{"formula": "HCHO adsorbed on α-cristobalite SiO2(101) with 4.9 single silanols per nm²", "case": "coverage 0.61 per nm², reacted: CH3O2 (with OH from the surface, on Si)", "xc": "ωB97M-V//r2SCAN+rVV10", "remark": "the same calculation in r2SCAN+rVV10 missed its lab check; other products may be lower", "reactive adsorption energy from the gas (negative if exothermic) [eV]": -0.97}
{"formula": "interstitial fluorine in low-density amorphous InGaZnO4 (4.75 g/cm³)", "case": "site where it relaxes to a fluoride ion in the -1 charge state, F coordinated to Ga (2.06 Å) and In (2.18 Å), Fermi level at the CBM, relative to ½F2", "xc": "DFT-r2SCAN", "remark": "a learned potential made the glass; not checked against measurements; one site in one model", "formation energy of the defect in the -1 charge state [eV]": -3.38}
{"formula": "alpha-gallium nitride", "case": "defect pair of a N vacancy and a Ga vacancy, M_tot = 1 μ_B at q = +1, M_tot = 0 μ_B at q = 0", "xc": "DD-r2SCAN", "remark": "such barriers missed their lab check, and real ones can be far lower", "electron capture barrier Eb (classical, CCD, initial charge state q = +1) [eV]": 0.85, "ΔEb for e⁻ capture (Marcus), initial charge state +1 [eV]": 0.90, "Marcus barrier height for hole trapping at the defect with charge 0 [eV]": 0.30}
{"formula": "LaPd", "sg": "Cmcm", "xc": "DFT-HSE06", "remark": "not checked against measurements", "(ρ₀λ)_a, constant mean free path [×10⁻¹⁶ Ω m²]": 13.7, "resistivity–mean free path product for transport along b, constant-λ approximation [×10⁻¹⁶ Ω m²]": 17.9, "resistivity–mean free path product for transport along c, constant-λ approximation [×10⁻¹⁶ Ω m²]": 9.66, "direction-averaged ρ₀λ product (constant mean free path approximation) [×10⁻¹⁶ Ω m²]": 12.9}
{"formula": "Rh_6/Gr", "case": "energetically best arrangement flat on the substrate", "xc": "r2SCAN+rVV10", "r_min(Rh-Rh) within the cluster [Å]": 2.52, "closest contact with a surface C atom [Å]": 2.05, "net Bader charge of the cluster [e]": 0.71, "total Hirshfeld spin moment of the cluster [μ_B]": 0.0, "adhesion energy relative to the free cluster frozen in its supported geometry (positive = bound) [eV]": 3.86}
{"formula": "gas-phase reaction Be(OtBu)2 → Be(OH)(OtBu) + Me2C=CH2", "xc": "transition-state theory on ωB97M(2)//PBE0-D3(BJ)", "remark": "not checked against measurements", "log10 of the high-pressure-limit unimolecular rate constant k∞ in s⁻¹ at 200 °C": -14.8, "log10 of the high-pressure-limit unimolecular rate constant k∞ in s⁻¹ at 300 °C": -9.8, "log10 of the high-pressure-limit unimolecular rate constant k∞ in s⁻¹ at 400 °C": -6.2}
{"formula": "gas-phase dissociation Rh(MeCp)(C4H6)⁻ (rearranged) → Rh(MeCp)⁻ + 1,3-C4H6", "case": "ligand: butadiene", "xc": "ωB97M-V//ωB97X-D3(BJ)", "remark": "not checked against measurements; the ion is at best metastable", "energy of dissociation at 0 K [eV]": 2.38}
{"formula": "zinc blende Ge0.5Si0.5", "case": "Fe substitutional on Ge, ordered approximant, q = -1 defect with 1 unpaired e⁻, 1E20 defects/cc, free-carrier scattering not included", "xc": "HSE06 (partly with r2SCAN force constants) + T-matrix and Boltzmann transport", "remark": "the same calculation in r2SCAN missed its lab check on dopants that give free carriers; leaves out scattering by the defect's spin or reorientation; rough, as its electronic state depends on the k-points; the real, disordered material conducts heat much less well", "lattice thermal conductivity (T = 300 K, boundary mean free path Λb = 20 nm) [W/m-K]": 7.97, "lattice thermal conductivity (T = 300 K, boundary mean free path Λb = 100 nm) [W/m-K]": 15.6, "lattice thermal conductivity (T = 300 K, boundary mean free path Λb = 1000 nm) [W/m-K]": 22.5}
{"formula": "FSG (SiOF) with 7 at.% F (modeled as Si36F8O68)", "case": "reaction Si-F + HBr → Si-Br + HF of one molecule with one Si-F bond, one representative bond, length 1.57 Å, reacting Si center with 1 F and 3 O neighbors, departing F with 1 Si", "xc": "PBE0-D3(BJ) on r2SCAN+rVV10 geometries", "remark": "not checked against measurements; the glass is a bond-switching model", "ΔE(free molecule + empty glass → pre-reaction complex) [eV]": -0.39}
{"formula": "cubic gallium phosphide", "sg": "No. 216", "case": "Zn on Ga's site at the intrinsic stacking fault on (111), charge state -1", "xc": "HSE06 on r2SCAN geometries (VASP)", "remark": "not checked against measurements; uncertain by about 0.005 eV from the potential step across the fault", "dopant segregation energy at the site closest to the fault plane, taken from the side of the polar fault with the lower dopant energy, negative values meaning segregation is favored [eV]": 0.002, "minimum segregation energy over sites near the planar fault, for the side of the polar fault on which the defect has the lower energy, negative if bound to the fault [eV]": -0.004}
{"formula": "H/Si(100)-(2×1) at one H per dimer atom", "case": "reaction [C4H9O3P]H* + HfCl4 → [C4H9O3P]HfCl3* + HCl at a full inhibitor layer of butylphosphonic acid (bound by BuPO3H2 + H* → PC4H10O3* + H2; 5.1 per nm²), lateral cell area 1.18 nm², under 10 Pa of gas", "xc": "transition-state theory on HSE06-D3(BJ)//r2SCAN+rVV10", "remark": "not checked against measurements; a chelated product may be lower; from a constrained structure, not a true saddle; the products lie above the transition state; with estimated vibrations", "log10 of net reaction events per site per second at 150 °C, disregarding competing reactions": -20.7, "log10 of net reaction events per site per second at 250 °C, disregarding competing reactions": -16.4, "log10 of net reaction events per site per second at 350 °C, disregarding competing reactions": -13.5}
{"formula": "unsupported 12-cation-layer (101) slab cleaved from ferroelectric o-HfO2 (Pca21)", "case": "P ∥ c, F⁻(ads) on the P+ face and substitutional F_O on the P− face, 1 of each per 36 Å² cell", "xc": "one-shot HSE06 on r2SCAN+rVV10 orbitals and geometries", "remark": "not checked against measurements; the k-mesh can miss a band edge", "electron affinity from the bulk CBM at the positive polar surface [eV]": 1.67, "EA (bulk band edge, negative polar face) [eV]": 2.08}
{"formula": "bare MgO(100)", "case": "Si atom (bonded to 3 Cl and Si) of intact adsorbed Si2Cl6, coverage 0.71 per nm²", "xc": "r2SCAN+rVV10", "remark": "a bond of the surface opens", "d_min(Si–Cl) [Å]": 2.04, "longest Si–Cl bond [Å]": 2.07, "d_Si-Si [Å]": 2.40, "height along the surface normal, measured from the adsorbate-free slab's topmost heavy atom [Å]": 3.4}
{"formula": "rutile TiO2 with 2 Er for Ti and 1 O vacancy in 8 formula units", "case": "lowest arrangement found, stress-free, space group Imm2, the ideal rutile cell's axes a ≤ b", "xc": "DFT-PBEsol", "remark": "the same calculation in PBEsol on the r2SCAN+rVV10 structure missed its lab check", "ε∞,aa": 5.37, "optical dielectric constant along the b axis": 5.37, "c-axis electronic dielectric constant": 5.95}
{"formula": "gaseous B(vinyl)3", "case": "name: trivinylborane", "xc": "ωB97M-V//ωB97X-D3(BJ)", "C 2p AO contribution to the ionized MO (vertical ionization) [%]": 97, "r_rms of the orbital vacated on vertical ionisation [Å]": 2.2}
{"formula": "bare Ru(0001)", "case": "reaction [C4H9S]* + Ru(EtCp)(dmpd) → dmpd* + [C4H9S]Ru(EtCp) (Ru(EtCp)(dmpd) = (2,4-dimethylpentadienyl)(ethylcyclopentadienyl)ruthenium) at a full inhibitor layer of butanethiol (bound by BuSH → C4H9S* + ½ H2; 5.7 per nm²), 1.57 nm² cell, gas at 10 Pa", "xc": "transition-state theory on r2SCAN+rVV10", "remark": "not checked against measurements; from a constrained structure, not a true saddle; with estimated vibrations", "log10 of the pre-exponential factor for the reaction from the adsorbed state in s⁻¹ at 250 °C": 14.0, "log10[k(250 °C)/s⁻¹] for the adsorbed precursor state reacting": -52.7}
{"formula": "the reaction TiF2* → TiF* + F* on N/Ti-terminated TiN(100)", "xc": "harmonic transition-state theory on rev-vdW-DF2", "remark": "this method missed its lab check on barriers", "log10 of the forward rate constant in s⁻¹ at 200 °C": -3.1, "log10 of the forward rate constant in s⁻¹ at 300 °C": -0.2, "log10 of the forward rate constant in s⁻¹ at 400 °C": 1.9, "log10 of the site-normalized backward rate constant in s⁻¹ at unit coverages, 300 °C": 12.4}
{"formula": "a-In-Ga-O (cation ratio In:Ga = 3:1)", "case": "In atom (bonded to 6 O; 3.69 Å from the defect) at an O vacancy holding two H (charge +2; as one H on metal and a hydroxyl; the missing O was bonded to 3 In; nearest metals In at 1.8 Å, In at 2.2 Å, In at 2.3 Å, In at 3.7 Å and In at 3.7 Å)", "xc": "DFT-r2SCAN", "remark": "not checked against measurements; a learned potential made the glass; without the cell's charged background, about 0.2 eV higher per unit of positive charge; with the core hole its sign may differ", "initial-state In 1s core-level binding energy shift relative to the In average in the defect-free film [eV]": 0.12, "defect-induced initial-state shift in the In 1s binding energy of the same atom [eV]": 0.25}
{"formula": "zinc blende GaN with Si on 12.5% of the cation sites and compensating vacancies on 4.17% of the cation sites", "case": "stress-free, one quasi-random Ga40Si6N48 cell", "xc": "r2SCAN+rVV10", "mean Bader net atomic charge on gallium [e]": 1.66, "mean Bader net atomic charge on silicon [e]": 3.15, "mean Bader net atomic charge on nitrogen [e]": -1.78}
{"formula": "gas-phase reaction BiH3 + NH3 → BiH2(NH2) + H2", "xc": "transition-state theory on ωB97M-V//PBE0-D3(BJ)", "remark": "not checked against measurements; the barrier from the reactants' complex may be much higher", "log10 of the rate per molecule in s⁻¹ at a co-reactant partial pressure of 100 Pa and 200 °C": -16.3, "log10 of the rate per molecule in s⁻¹ at a co-reactant partial pressure of 100 Pa and 300 °C": -12.8, "log10 of the rate per molecule in s⁻¹ at a co-reactant partial pressure of 100 Pa and 400 °C": -10.3}
{"formula": "reaction TaCp(CO)4* → Ta(cyclo[CCHCHCHCH])(CO)4* + H* on Si-terminated TaSi2(10-12)", "xc": "RPBE//rev-vdW-DF2", "remark": "the surface itself rearranges", "energy of the activated complex relative to the reactant in the gas phase [eV]": 2.25}
{"formula": "Ge(OH) + H⁺ + 2e⁻ channel in the electron ionization of gas-phase GeH(OH)", "xc": "PBE0-D3(BJ)//ωB97X-D3(BJ)", "remark": "not checked against measurements", "0 K thermochemical threshold energy [eV]": 16.39}
{"formula": "bare Ir(111) surface", "case": "surface Ir atom (bonded to 9 Ir, and to Cl of the adsorbate; level with the adsorbate-free surface's top heavy atom; one of 3 alike) beside reacted SiHCl3 (split into Cl2Si (on Ir), H (on Ir) and Cl (on Ir)), adsorption density 0.98 nm⁻²", "xc": "r2SCAN+rVV10", "remark": "other products may be lower", "shortest Ir–Ir bond length [Å]": 2.64, "longest Ir–Ir bond [Å]": 2.78, "bond length between surface Ir and adsorbate Cl [Å]": 2.49}
{"formula": "the gas-phase dissociation TaF5(NMe3)⁻ → TaF4(NMe3) + F⁻", "xc": "ωB97M-V//ωB97X-D3(BJ)", "remark": "not checked against measurements", "energy of dissociation at 0 K [eV]": 3.41}
{"formula": "clean CoSi2(111) surface with Si–Co–Si trilayer termination", "case": "Si atom (in SiH3; bonded to 3 H, and to Co and Si of the surface) of reacted SiH3Cl (split into SiH3 (on Co and Si) and Cl (on Co and Si)), adsorption density 0.91 nm⁻²", "xc": "r2SCAN+rVV10", "remark": "other products may be lower", "d_min(Si–H) [Å]": 1.49, "longest Si–H bond [Å]": 1.69, "adsorbate–substrate bond distance d(Si–Co) [Å]": 2.22, "adsorbate–surface Si–Si bond length [Å]": 2.45, "height along the surface normal, measured from the adsorbate-free slab's topmost heavy atom [Å]": 1.7}
{"formula": "Si substituting for Al at the coincidence interface of Al-terminated θ-CuAl2(001) with O-terminated α-quartz SiO2(0001)", "case": "solute replacing Al, d = 1.5 Å from the interface plane, solute density 1/1.08 nm⁻², coincidence cell 3:5, twist 15°, ε(SiO2) = 3.5%, -0.4%", "xc": "DFT-r2SCAN", "remark": "not checked against measurements; an idealized interface, with no sites tried inside the SiO2; the partner has distorted", "energy of the segregated solute minus that of the solute on a substitutional site in bulk CuAl2 [eV]": -0.44}
{"formula": "monolayer MoS2", "case": "etch step Cl2(g) → Cl (held as an anion, near the surface but with no covalent bond to it) + Cl (on 1 S) (Cl2 breaking its Cl-Cl bond), 1.40 nm² cell", "xc": "transition-state theory on RPBE//r2SCAN+rVV10", "remark": "not checked against measurements; a lower path may exist", "lg(r/s⁻¹) per free surface site at 25 °C, starting from the gas at a pressure of 1 Torr": -26.4, "lg(r/s⁻¹) per free surface site at 250 °C, starting from the gas at a pressure of 1 Torr": -13.9, "lg(r/s⁻¹) per free surface site at 600 °C, starting from the gas at a pressure of 1 Torr": -7.1}
{"formula": "the gas-phase dissociative ionization e⁻ + n-C3F7OCF=CF2 → CF3CFCF2OCFCF2 + F⁺ + 2 e⁻", "case": "parent molecule: perfluoro(propyl vinyl ether)", "xc": "r2SCAN-D4//ωB97X-D3(BJ)", "0 K thermochemical threshold energy [eV]": 22.35}
{"formula": "a-In-Zn-O (cation ratio In:Zn = 1:3)", "case": "O atom (neighbours Zn at 1.96 Å (which has 4 O), Zn at 1.97 Å (4 O), Zn at 2.04 Å (4 O), In at 2.10 Å (6 O)), undefected host, quenched structure no. 3, broadening width 1 eV, energies corrected to reproduce the experimental peak in ZnO", "xc": "r2SCAN with half a core hole", "remark": "such values missed their lab check; a learned potential made the glass", "O K-edge absorption threshold (taken at a cross-section of 0.25 Mb) [eV]": 531.63, "center of mass of the O K-edge XAS spectrum between 528 and 548 eV [eV]": 538.89, "energy position of peak 1 of 2 in the O K-edge X-ray absorption near-edge structure [eV]": 533.9, "O K-edge absorption peak energy (2nd of 2 peaks) [eV]": 539.0}
{"formula": "orthorhombic iridium monosilicide", "sg": "No. 62", "case": "Ir vacancy", "xc": "PBEsol + transition-state theory with r2SCAN vibrations", "remark": "the same calculation in r2SCAN missed its lab check on diffusion in compounds; the perfect crystal would probably distort at 0 K; a lower path may exist; the crystal distorts easily, so it may depend on the cell; an unusually small prefactor, for which the harmonic approximation is untested", "log10 of the defect diffusion coefficient along the c axis in cm²/s at 300 °C": -29.2}
{"formula": "a-In-Zn-O (cation ratio In:Zn = 2:1)", "case": "hydroxyl's O at interstitial H (charge +1)", "xc": "DFT-r2SCAN", "remark": "such values missed their lab check; a learned potential made the glass; some sites include a lasting rearrangement of the glass", "average magnitude of C_Q = e²qQ/h for ¹⁷O across 8 sites [MHz]": 4.93, "minimum absolute nuclear quadrupole coupling constant C_Q of oxygen-17 among 8 sites [MHz]": 3.51, "maximum magnitude of the ¹⁷O quadrupolar coupling constant C_Q over 8 sites [MHz]": 5.69, "1σ variation over 8 sites in the unsigned ¹⁷O NMR quadrupolar coupling C_Q [MHz]": 0.75}
{"formula": "Mo3Si(110) slab with one Cl atom substituted at the Mo site 4.1 Å below its Si-terminated surface", "xc": "BEEF-vdW on rescaled rev-vdW-DF2 geometries", "remark": "the same calculation in rev-vdW-DF2 missed its lab check on pure metals", "Cl_Mo defect formation energy with chemical potentials fixed by gas-phase HCl minus ½ H2 for Cl and the elemental solid for Mo [eV]": 4.57}